First-principles data

Compound & Space group & Method & Result \\
\hline
tantalum manganese silicide Ta3Mn8Si & P3m1 & r2SCAN meta-GGA & Fermi-level density of states 0.71 per eV per atom \\
calcium aluminum sulfide CaAl2S4 & Fddd & r2SCAN meta-GGA & electron band mass 0.74 m₀ \\
platinum gold fluoride PtAuF6 & P-1 & r2SCAN meta-GGA & Js 0.10 T \\
scandium silver germanide Sc3Ag4Ge4 & Immm & r2SCAN meta-GGA & volume 18.5 A^3/atom \\